Q: What does DFT (PBEsol) give for ordered Sn₀.₇₅Si₀.₂₅ (space group P3m1, No. 156)?
A: The enthalpy of formation is 0.12 eV atom⁻¹.

Task: estimate the DFT (r2SCAN) result for CsK₂Mn₃F₉ (space group P6₃/mmc, No. 194).
Answer: maximum local spin moment 4.590 μB

Task: estimate the PET-OMAD-S (machine-learned potential) result for Li₂AuAgCd₄ (space group R3m, No. 160).
Answer: mean atomic volume 17.6 A^3/atom

Q: What does PBE+D3(BJ) give for VW2NbS8 (space group Pmm2)?
A: The length of lattice vector a is 3.188 angstrom, the lattice parameter b is 11.94 angstrom, the lattice constant c is 5.518 angstrom, the ρ is 6.074 g/cm3, the mean NN distance is 2.393 angstrom and the minimum distance from V to its nearest neighbors is 2.363 angstrom.

Task: estimate the PBE+U result for RbCrOF₃ (space group Pbam, No. 55).
Answer: mean atomic volume 16.8 A^3/atom

Task: estimate the DFT (PBE) result for ordered Mg₀.₅Zn₀.₅O (space group Ima2, No. 46).
Answer: mean atomic volume 12.4 A^3/atom

Q: What does DFT (LDA) give for Pd₂CuPb (space group P-6m2, No. 187) (at 4 GPa)?
A: The mean atomic volume is 16.1 A^3/atom.

Task: estimate the revPBE result for NiAs-type PtSn (space group P63/mmc).
Answer: near-Fermi-level density of states (DOS, window half-width ≈ 0.2 eV) 0.399 states/eV per atom and mean Fermi velocity ⟨v_F⟩ 9.136 10⁵ m/s